Simulation summary

H2S on Si0.5Ge0.5(100)-(2×1):Cl, one Cl on every dimer atom, adsorbed without dissociation, 0.82/nm² by r2SCAN+rVV10 (remark: one random arrangement of the alloy) -> shortest nonbonded distance from adsorbate S to surface Cl 3.70 Å, largest change in S-H bond length on adsorption 0.001 Å